Calculated properties

PrAlO3 in R-3c by r2SCAN meta-GGA => calculated band-gap energy 0.95 eV
ScZrCu6 in P4/mmm by PET-OMat-S (machine-learned potential) => lowest ω_opt(Γ) (< 0 if imaginary) 29.31 cm-1
In4Al3N2Sb5 in R3m by r2SCAN meta-GGA => cell volume per atom 26.7 Å^3/atom
ScAlSn in Cmcm by WC => formation energy from the elements -0.46 eV per atom
K2Mg2PBi in P4mm by r2SCAN meta-GGA => me* 0.17 m₀
β-Ag2CdI4 in I-42m by vdW-DF-cx => cell volume per atom 35.0 Å^3/atom
Au2AgZn in P4/mmm by r2SCAN meta-GGA => cell volume per atom 16.5 Å^3/atom
MoPt2 in Immm, -1% uniaxial strain along [010] by r²SCAN+SOC => mean density of states in a window of roughly ±0.2 eV centred on EF 0.603 states/eV per atom, avg. Fermi velocity vF 5.067 10⁵ m/s, elastic strain energy 1.311 meV per atom, tension-positive uniaxial stress -2.768 GPa